Simulation summary

MoRu2Ni (Imm2, orthorhombic); DFT-r2SCAN; DOS near E_F (about ±0.2 eV) 1.127 states/eV per atom; average v_F 3.423 10⁵ m/s
Pu2Pd2In (P4/mbm, tetragonal); PBEsol+SOC (remark: not the ground state); magnetization M 1.95 Bohr magnetons per atom
antiperovskite Rb3AuO, neutral point defect V_O, 40-atom cell, from the pure elements; r²SCAN+D3(BJ) (remark: doubtful); formation energy 2.87 eV
CuSe2Cl (P2_1/c, monoclinic), two-dimensional crystal, 1 layer; r²SCAN+D3(BJ)-ATM; valence band maximum below the vacuum level 5.67 eV
Pb6Se5Te(10-10) surface (P-3m1, trigonal), 3.8 Å film; rSCAN (remark: doubtful: it includes the strain energy of another functional's geometry); surface formation energy 0.44 J/m^2
Mg3CuAl3Ge2(10-10) surface (P-62m, hexagonal), 17.4 Å film; DFT (LDA) (remark: doubtful: it includes the strain energy of another functional's geometry); surface formation energy 0.93 J/m^2
TiV2Ir(1 1 0) surface (Ama2, orthorhombic), 9.8 Å film; MS0 (remark: doubtful: it includes the strain energy of another functional's geometry); surface formation energy 3.12 J/m^2
Ge7Si7C2 (Cm, monoclinic), neutral point defect V_Ge (site 3 of 7), 32-atom cell; DFT-r2SCAN (remark: doubtful: a label or description may not fit the structure that was computed); average nearest-neighbor outward relaxation at the defect site -0.572 Å
MnRh5In4 (P4/mmm, tetragonal); DFT-HSE06; DOS near E_F (about ±0.2 eV) 0.181 states/eV per atom; electron spin polarization in an energy window around E_F 6.38 %; max. atomic spin moment m_s 4.276 μ_B
In5GaPSb5 (Cm), Ge substituting for In (site 1 of 5), 1 in 15; PET-OMat-S+D3(BJ) (machine-learned potential); energy of substitution 0.65 eV
beta-Y2Si2O7 (C2/m, monoclinic), point defect W_Si, 1 in 6; DFT-PBEsol; net spin magnetic moment per cell 2 μ_B; max. atomic spin moment m_s 0.827 μ_B
IrF3 (R-3c), (11-20) surface, 7.4 Å film; DFT-HSE06; E_vac − E_CBM 5.85 eV
RbNaMg2Bi2 (P4mm, tetragonal), point defect Be_Mg, 1 in 8; DFT-HSE06 (remark: doubtful: it includes the strain energy of another functional's geometry); energy of substitution 1.71 eV
RuBiSb (P21/c), (010) surface, 13.6 Å film; DFT-r2SCAN; surface formation energy 1.04 J/m^2
Hf8C3N4 (C2/m, monoclinic), point defect B_C (site 1 of 2), 1 in 6; PET-MAD-S 1.6 (machine-learned potential); energy of substitution 1.09 eV
WCr5(1 0 0) surface (C2/m, monoclinic), 8.6 Å film; AM05; DOS near E_F (about ±0.2 eV) 0.940 states/eV per atom